First-principles data

With LDA, we obtain for rock-salt indium(III) nitride (001) (space group Fm-3m) (thickness t = 9.3 Å) (remark: doubtful) an electron work function of 4.6 eV.
With r²SCAN, we obtain for Ta<sub>3</sub>Nb (space group Fm-3m) a density of states N(E) averaged over approximately E<sub>F</sub> ± 0.4 eV of 1.259 states/eV per atom.
With PBE, we obtain for KSbS<sub>2</sub> (001) (space group C2/c) (thickness t = 5.9 Å) a mean nearest-neighbor separation of 2.623 Å, a separation of the film's two opposite outermost atomic planes of 3.228 Å and a min. internuclear distance of 2.359 Å.
With PBE+D3(BJ), we obtain for a two-dimensional structure of ZrSnS<sub>2</sub>Se<sub>2</sub> (space group P2/m) (2-layer stack) an electron work function of 5.9 eV.
With PBEsol, we obtain for NaCl-type magnesium telluride (110) (thickness t = 16.7 Å) a surface formation energy of 0.6 J/m^2.
With PBEsol+D3(BJ), we obtain for InGa<sub>5</sub>As<sub>2</sub>Sb<sub>4</sub> (space group P3m1) a theoretical ε(lowest unoccupied) − ε(highest occupied) of 0.000 eV.
Calculations on β-MnO2 (space group P42/mnm) with PBEsol yield a lattice parameter along the a axis of 4.371 Å and a c of 2.829 Å. As measured, it has a = 4.39, c = 2.87 Å (pyrolusite (β, rutile type)).
With PBEsol, we obtain for a (11-20) film of Li (about 8 Å thick) an electron work function of 2.9 eV.
Calculations on MnPtTe<sub>2</sub> (10-10) (space group P-3m1) (thickness t = 7.4 Å) with PBE yield a surface formation energy of 0.2 J/m^2.
With LAK, we obtain for zinc-blende boron phosphide (110) (thickness t = 6.4 Å) an electron affinity (EA) of 5.0 eV.
Calculations on MgZnO<sub>2</sub> (001) (space group I4<sub>1</sub>/amd) (thickness t = 6.5 Å) with PBE yield a surface formation energy of 0.7 J/m^2.
With PBE+D3(BJ), we obtain for Sn<sub>4</sub>C<sub>3</sub>Ge (11-20) (space group R3m) (thickness t = 3.8 Å) an electron affinity (EA) of 4.3 eV.
With PBE, we obtain for AlGa2As2Sb (space group P1) a crystallographic density D<sub>x</sub> of 4.703 g/cc, a mean nearest-neighbor separation of 2.520 Å, a lattice parameter along the a axis of 7.231 Å, a b of 7.236 Å, a c of 7.236 Å and a mean bond length at the Ga site for 4-fold coordination of 2.562 Å.
Calculations on In<sub>2</sub>Al<sub>3</sub>As<sub>5</sub> (space group Imm2) with MACE-MPA-0 (machine-learned potential) yield a Voigt–Reuss–Hill shear modulus of 27.58 GPa, an aggregate Young's modulus Y (VRH) of 72.62 GPa, a maximum zone-centre vibrational frequency of the computational cell of 344.4 cm^-1, a Voigt-Reuss-Hill Poisson ratio ν<sub>VRH</sub> of 0.317, a calculated Vickers hardness (empirical relation) of 4.164 GPa and a polycrystalline longitudinal sound velocity of 4.807 km s⁻¹.
With PBE, we obtain for Zn substituting for Al (next to 6 Al, 2 Cu and 4 Ni) in NiCuAl2 (space group P2/m) (1 in 16) (remark: doubtful: it includes the strain energy of another functional's geometry) a substitution energy E<sub>sub</sub> of 0.1 eV.
Calculations on B2 NiMn (110) (space group Pm-3m) (thickness t = 8.1 Å) with revPBE yield a density of states N(E) averaged over approximately E<sub>F</sub> ± 0.2 eV of 0.607 states/eV per atom, a spin polarisation near the Fermi level of -29.72 % and a largest on-site spin moment of 3.762 Bohr magnetons.
Calculations on O substituting for F (2-fold site) in Y4As3F3 (space group P2/m) (8.33% O) with PBE yield a lattice parameter along the a axis of 5.995 Å, a b of 4.388 Å, a c of 8.971 Å, an average distance from the impurity site to the 2 nearest atoms of 1.993 Å and a relative variation of the volume per atom of -0.399 %.
With PET-OMAD-S (machine-learned potential), we obtain for hexagonal niobium disilicide a formation energy of -0.7 eV per atom. Experiment gives it a formation enthalpy of -138.2 kJ/mol.
With PBE, we obtain for a two-dimensional structure of Sn<sub>3</sub>H (outermost H replaced by F) a mean nearest-neighbor separation of 2.401 Å, a thickness excluding van der Waals radii of 12.27 Å and a distance from a substituted site to the nearest host atom in the film of 1.945 Å.
With PBEsol, we obtain for a neutral Ta-on-Nb antisite in Ta2NbSi6 (space group C222) (36-atom cell) a density of states N(E) averaged over approximately E<sub>F</sub> ± 0.4 eV of 0.313 states/eV per atom.
Calculations on AgSn<sub>2</sub> (space group Fm-3m) with rev-vdW-DF2 yield a density of states N(E) averaged over approximately E<sub>F</sub> ± 0.4 eV of 0.482 states/eV per atom.
With PBEsol, we obtain for a S<sub>i</sub> (q = 0) center in Cd<sub>2</sub>SSe (space group P3m1) (36-atom simulation cell, with respect to the elemental phases) an E<sub>form</sub> of 1.2 eV.
Calculations on a V<sub>C</sub> (q = 0) center in CdZnC<sub>4</sub>N<sub>4</sub>S<sub>4</sub> (space group I-4) (28-atom supercell) with HSE06@PBE yield a theoretical ε(lowest unoccupied) − ε(highest occupied) of 2.186 eV, a net magnetic moment of the simulation cell (spin only) of 2 Bohr magnetons and a largest on-site spin moment of 0.410 Bohr magnetons.
With HSE06, we obtain for TaNbO<sub>5</sub> (space group Pmn2<sub>1</sub>) a theoretical bandgap energy of 3.5 eV.